bare cubic TaN(100), distorted, surface N atom (bonded to 5 Ta, and to Ta of the adsorbate; 0.6 Å below the adsorbate-free surface's top heavy atom) beside intact adsorbed TaCl5, coverage 0.65 per nm² by r2SCAN+rVV10 (remark: the thin slab distorts; the surface is metastable, as it has a lower form) => shortest bond length N-Ta 2.20 Å, longest bond length N-Ta 2.25 Å, bond length N-Ta (to the adsorbate) 2.22 Å